Computed values

MEAM (force field) predicts that Co6Cu (space group #166) (under biaxial strain of -1% in the (0001) plane) has an E_strained − E_unstrained of 2.554 meV/atom and a mean in-plane stress (negative in compression) of -3.732 GPa. DFT (r2SCAN) predicts that CaMgGe (space group F-43m) (-2% biaxial strain in the (111) plane) has an E_strained − E_unstrained of 6.042 meV/atom and a mean in-plane stress (negative in compression) of -1.816 GPa. Stillinger-Weber (force field) predicts that Hg3STe2 (space group #156) (-0.75% axial strain in the [0001] direction) has an E_strained − E_unstrained of 0.287 meV/atom and a σ_uniaxial (tensile > 0) of -0.412 GPa. Buckingham (force field) gives TiO2 (space group Fd-3m) (-2.25% biaxial strain in the (110) plane) an E_strained − E_unstrained of 5.309 meV/atom and a mean in-plane stress (negative in compression) of -1.432 GPa. PET-OMat-S (machine-learned potential) predicts that GeSi2N4 (space group Pm) (-3% biaxial strain in the (100) plane, other dimensions held) has an E_strained − E_unstrained of 33.88 meV/atom and a mean in-plane stress (negative in compression) of -16.98 GPa. GFN1-xTB (tight binding) gives SnGe3 (space group #187) (under biaxial strain of +1% in the (0001) plane) an E_strained − E_unstrained of 1.965 meV/atom and a mean in-plane stress (negative in compression) of 1.184 GPa. SevenNet-0 (machine-learned potential) predicts that ZrW2TiSi4 (space group Pmm2) (+0.5% biaxial strain in the (100) plane) has an E_strained − E_unstrained of 0.474 meV/atom and a mean in-plane stress (negative in compression) of 0.939 GPa. DFT (PBEsol) gives Re3Co5 (space group #25) ((010) plane strained biaxially by +2.4%, remaining dimensions unchanged) (remark: doubtful) an E_strained − E_unstrained of 28.22 meV/atom. PET-MAD-S 1.6 (machine-learned potential) gives Cu6SeS5 (space group #156) (+3% shear, axes [0001] and [1-100]) an E_strained − E_unstrained of 0.472 meV/atom and a tangential stress of 0.329 GPa. PET-OMAD-S (machine-learned potential) predicts that Hf4AlN3 (space group #194) (under biaxial strain of -0.5% in the (0001) plane) has an E_strained − E_unstrained of 0.697 meV/atom and a mean in-plane stress (negative in compression) of -1.691 GPa. DFT (PBE) gives hexagonal sodium antimonide (space group #194) (under biaxial strain of +1.6% in the (0001) plane) an E_strained − E_unstrained of 2.842 meV/atom and a mean in-plane stress (negative in compression) of 0.861 GPa. rigid-ion Morse (force field) predicts that antifluorite lithium oxide ((111) plane strained biaxially by +2%, remaining dimensions unchanged) has an E_strained − E_unstrained of 5.658 meV/atom and a mean in-plane stress (negative in compression) of 5.206 GPa. PET-OMAD-S (machine-learned potential) predicts that indium phosphate (space group #62) (-1.2% axial strain in the [010] direction) has an E_strained − E_unstrained of 0.698 meV/atom and a σ_uniaxial (tensile > 0) of -1.517 GPa. LAK predicts that In2PAs (space group #160) (+1% axial strain in the [11-20] direction) has an E_strained − E_unstrained of 0.775 meV/atom and a σ_uniaxial (tensile > 0) of 0.856 GPa. MACE-MPA-0 (machine-learned potential) gives MgCdZnO3 (space group #8) (under biaxial strain of +1% in the (001) plane) an E_strained − E_unstrained of 1.053 meV/atom and a mean in-plane stress (negative in compression) of 1.219 GPa. PET-MAD-S 1.6+D3(BJ) (machine-learned potential) predicts that lanthanum dititanate pyrochlore (under biaxial strain of +1% in the (110) plane) has an E_strained − E_unstrained of 2.808 meV/atom and a mean in-plane stress (negative in compression) of 3.368 GPa.